Simulation summary

Compound	Symmetry	System	Method	Seebeck coefficient with 10²⁰ electrons per cm³ at 600 K, with scattering in proportion to the density of states [μV/K]	Seebeck coefficient with 10²⁰ holes per cm³ at 600 K, with scattering in proportion to the density of states [μV/K]
LiLuTe2	P-3m1	temperature: 600, bands: hse06, doping: 20	Boltzmann transport with scattering in proportion to the density of states (r2SCAN's bands fitted to HSE06's, with spin-orbit coupling)	-198	99
Cu2SiSe3	Imm2	temperature: 600, doping: 20	scattering in proportion to the density of states in r2SCAN with spin-orbit coupling	-66	-38
YTeCl	Pmmn	temperature: 600, bands: hse06, doping: 20	Boltzmann transport with scattering in proportion to the density of states (r2SCAN's bands fitted to HSE06's, with spin-orbit coupling)	-225	142
ZnNdSbO	P4/nmm	temperature: 600, doping: 20	scattering in proportion to the density of states in r2SCAN with spin-orbit coupling	-43	91
PbCsSb	Imm2	temperature: 600, doping: 20	scattering in proportion to the density of states in r2SCAN with spin-orbit coupling	-230	214
BeSrAsH	P4/nmm	-	scattering in proportion to the density of states in r2SCAN with spin-orbit coupling	-77	183
SnS2	I-42d	temperature: 600, doping: 20	scattering in proportion to the density of states in r2SCAN with spin-orbit coupling	-42	240
AuKTe	Cmcm	temperature: 600, doping: 20	scattering in proportion to the density of states in r2SCAN	-90	190
CaGeTe2	Pm	-	Boltzmann transport with scattering in proportion to the density of states (r2SCAN's bands fitted to HSE06's, with spin-orbit coupling)	-74	106
PtCa2H4	I4/mmm	temperature: 600, bands: hse06, doping: 20	Boltzmann transport with scattering in proportion to the density of states (r2SCAN's bands fitted to HSE06's, with spin-orbit coupling)	-180	116
mercury(I) oxide	P-1	temperature: 600, doping: 20	scattering in proportion to the density of states in r2SCAN with spin-orbit coupling	-109	292
Cu2ZnSiTe4	I-4	temperature: 600, doping: 20	scattering in proportion to the density of states in r2SCAN	-62	178
LiBeP	P4/nmm	temperature: 600, doping: 20	scattering in proportion to the density of states in r2SCAN with spin-orbit coupling	-64	219
lithium hydride	P42/mnm	temperature: 600, bands: hse06, doping: 20	Boltzmann transport with scattering in proportion to the density of states (r2SCAN's bands fitted to HSE06's, with spin-orbit coupling)	-87	236
RbAuTe	Cmcm	temperature: 600, doping: 20	scattering in proportion to the density of states in r2SCAN with spin-orbit coupling	-85	100
Sn2BaAs2	R-3m	temperature: 600, doping: 20	scattering in proportion to the density of states in r2SCAN with spin-orbit coupling	-87	54